Simulation summary

PET-OMAD-S (machine-learned potential) gives monoclinic SnGeSi4 (Cm) a bulk modulus of 73 GPa.
GGA-PBEsol gives monoclinic SrBa2YTe4 (P2/m) (fixed SrCa2YTe4 cell) a bulk modulus of 73 GPa.